Co9AgCu2 (C2/m), Mn substituting for Cu, 1 in 8
functional: r2SCAN+rVV10
electronic DOS in a window of about ±0.4 eV centered on the Fermi energy: 0.772 states/eV per atom
spin polarization near the Fermi level: -65.70 %
total spin magnetic moment of the cell: 72.06 μB
largest atomic spin magnetic moment: 3.460 μB

fluorite calcium fluoride, titanium at the calcium position, 1 in 16
functional: r2SCAN meta-GGA
calculated largest eigenvalue gap in the neighborhood of the Fermi level: 5.913 eV
calculated E_LUMO − E_HOMO: 2.060 eV
experiment: undoped CaF2 (Fm-3m): band gap 12.6 eV